DFT results

| compound | symmetry | method | remark | heat of formation [eV/atom] |
|---|---|---|---|---|
| Ge5Sn | P3m1 | DFT (LDA) | doubtful: it includes the strain energy of another functional's geometry | 0.04 |
| Sc5SbSe2Te7 | P3m1, No. 156 | DFT (LDA) | doubtful: it includes the strain energy of another functional's geometry | -1.09 |